Calculated properties

Ca2Zn in I4/mmm was studied in r2SCAN, where its stiffness coefficient c11 equals 53.1 GPa, its stiffness coefficient c12 equals 12.7 GPa, its stiffness coefficient c13 equals 16.7 GPa, its stiffness coefficient c33 equals 41.7 GPa, its stiffness coefficient c44 equals 18.9 GPa and its stiffness coefficient c66 equals 20.4 GPa.

Within r2SCAN+rVV10, rhombohedral PaOICl in R3m, No. 160 is found to have a stiffness coefficient c11 of 162 GPa, a stiffness coefficient c12 of 81.0 GPa, a stiffness coefficient c13 of 10.1 GPa, a stiffness coefficient c33 of 35.5 GPa, a stiffness coefficient c44 of 8.5 GPa and a stiffness coefficient c14 of 1.2 GPa.

hexagonal AlZrCu2 in P6_3/mmc, No. 194 was studied in r2SCAN, where its stiffness coefficient c11 equals 245 GPa, its stiffness coefficient c12 equals 91.1 GPa, its stiffness coefficient c13 equals 84.8 GPa, its stiffness coefficient c33 equals 241 GPa and its stiffness coefficient c44 equals 73.8 GPa.

Within r2SCAN, ScMn6Sn4Ge2 in P6/mmm is found to have a stiffness coefficient c11 of 135 GPa, a stiffness coefficient c12 of 21.3 GPa, a stiffness coefficient c13 of 37.3 GPa, a stiffness coefficient c33 of 204 GPa and a stiffness coefficient c44 of 53.4 GPa.

Within r2SCAN, cubic PtRh7 in Fm-3m, No. 225 is found to have a stiffness coefficient c11 of 438 GPa, a stiffness coefficient c12 of 205 GPa and a stiffness coefficient c44 of 184 GPa.

monoclinic CoMgP4O12 in C2/c, No. 15 was studied in r2SCAN+U, where its stiffness coefficient c44 equals 68.1 GPa, its stiffness coefficient c55 equals 43.7 GPa, its stiffness coefficient c66 equals 46.1 GPa, its stiffness coefficient c15 equals 3.7 GPa, its stiffness coefficient c25 equals -5.4 GPa and its stiffness coefficient c35 equals 1.2 GPa.

monoclinic PaCrLi4O6 in C2, No. 5 was studied in r2SCAN+U, where its stiffness coefficient c44 equals 43.0 GPa, its stiffness coefficient c55 equals 36.8 GPa, its stiffness coefficient c66 equals 49.8 GPa, its stiffness coefficient c15 equals 5.3 GPa, its stiffness coefficient c25 equals -25.0 GPa and its stiffness coefficient c35 equals -13.1 GPa.

Y8BTe4Se3 in R-3m was studied in r2SCAN+rVV10, where its stiffness coefficient c11 equals 131 GPa, its stiffness coefficient c12 equals 35.5 GPa, its stiffness coefficient c13 equals 51.8 GPa, its stiffness coefficient c33 equals 121 GPa, its stiffness coefficient c44 equals 58.0 GPa and its stiffness coefficient c14 equals -19.4 GPa.

monoclinic C9H14Br2N4 in P2_1/m, No. 11 was studied in r2SCAN+rVV10, where its stiffness coefficient c46 equals 0.8 GPa.

triclinic C14H9CuN6S in P-1, No. 2 was studied in r2SCAN+rVV10, where its stiffness coefficient c11 equals 32.5 GPa, its stiffness coefficient c12 equals 14.1 GPa, its stiffness coefficient c13 equals 13.2 GPa, its stiffness coefficient c22 equals 54.3 GPa, its stiffness coefficient c23 equals 17.6 GPa and its stiffness coefficient c33 equals 19.0 GPa.

Ti4Mn3Ru in Pmmm was studied in r2SCAN, where its stiffness coefficient c11 equals 229 GPa, its stiffness coefficient c12 equals 47.9 GPa, its stiffness coefficient c13 equals 34.7 GPa, its stiffness coefficient c22 equals 211 GPa, its stiffness coefficient c23 equals 83.6 GPa and its stiffness coefficient c33 equals 211 GPa.

rhombohedral Ni2Fe3VP6O24 in R3, No. 146 was studied in r2SCAN+U, where its stiffness coefficient c11 equals 251 GPa, its stiffness coefficient c12 equals 117 GPa, its stiffness coefficient c13 equals 91.3 GPa, its stiffness coefficient c33 equals 209 GPa, its stiffness coefficient c44 equals 52.1 GPa and its stiffness coefficient c14 equals -0.2 GPa.

tetragonal AlPt2SrSi in P4/nmm, No. 129 was studied in r2SCAN, where its stiffness coefficient c11 equals 158 GPa, its stiffness coefficient c12 equals 79.6 GPa, its stiffness coefficient c13 equals 105 GPa, its stiffness coefficient c33 equals 156 GPa, its stiffness coefficient c44 equals 57.1 GPa and its stiffness coefficient c66 equals 17.4 GPa.

Within r2SCAN, orthorhombic TaCa2N3 in Cmc2_1, No. 36 is found to have a stiffness coefficient c44 of 63.5 GPa, a stiffness coefficient c55 of 44.8 GPa and a stiffness coefficient c66 of 65.3 GPa.

Within r2SCAN+rVV10, orthorhombic Ag5LaTe4 in Immm, No. 71 (remark: elastically unstable) is found to have a stiffness coefficient c11 of 89.4 GPa, a stiffness coefficient c12 of 55.9 GPa, a stiffness coefficient c13 of 25.2 GPa, a stiffness coefficient c22 of 84.0 GPa, a stiffness coefficient c23 of 34.3 GPa and a stiffness coefficient c33 of 50.9 GPa.

Within r2SCAN+rVV10, triclinic C8H9N3O2S2 in P-1, No. 2 is found to have a stiffness coefficient c45 of 1.4 GPa, a stiffness coefficient c46 of 3.5 GPa and a stiffness coefficient c56 of 1.9 GPa.